Q: What does r2SCAN+D3(BJ)-ATM give for the (100) surface of V10Mo [C2/m] (15.9 Å film)?
A: The WF is 3.64 eV.

Q: What does GGA-PBEsol give for the (100) surface of Fe2Co2Al7 [C2/m] (8.9 Å film)?
A: The WF is 4.23 eV.

Q: What does GGA-PBEsol give for the (100) tetragonal Ta$_{8}$Ti surface [I4/mmm] (14.7 Å thick)?
A: The WF is 3.90 eV.

Q: What does r²SCAN give for a (10-10) film of AuPd2InSn2 (about 12 Å thick (on the ordered crystal's own axes), with Cu for the outermost Sn)?
A: The WF is 4.49 eV.

Q: What does HSE give for the (11-20) surface of TiVC2 [P63/mmc] (4.5 Å film) (remark: doubtful: the cells may be in different spin or electronic states, so their differences needn't come from the stated change)?
A: The WF is 3.85 eV.

Q: What does HSE give for the (100) monoclinic In$_{2}$SeS surface [P2/m] (18.5 Å thick) (remark: doubtful)?
A: The WF is 5.42 eV.

Q: What does HSE give for the (001) tetragonal Pt$_{4}$BaB$_{4}$ surface [I4/m] (7.0 Å thick) (remark: doubtful: the cells may differ in a second way, such as a distortion that only some of them made, so their differences needn't come from the stated change)?
A: The WF is 3.69 eV.

Q: What does r²SCAN give for the (010) orthorhombic GaNiV$_{4}$ surface [Cmmm] (6.2 Å thick)?
A: The WF is 5.18 eV.

Task: estimate the AM05 result for the (11$\bar{2}$0) double perovskite CoFeLa$_{2}$O$_{6}$ surface [R$\bar{3}$] (10.9 Å thick).
Answer: WF 4.69 eV

Q: What does GGA-PBEsol give for the (100) orthorhombic RhTiSi surface [Pnma] (9.3 Å thick)?
A: The WF is 3.49 eV.

Q: What does r²SCAN give for the (100) monoclinic Ag$_{2}$F$_{5}$ surface [C2/c] (13.5 Å thick)?
A: The WF is 7.29 eV.

Task: estimate the r²SCAN result for the (10$\bar{1}$0) rhombohedral Ga$_{3}$ZnCo$_{4}$ surface [R$\bar{3}$m] (3.5 Å thick) (remark: doubtful).
Answer: WF 4.34 eV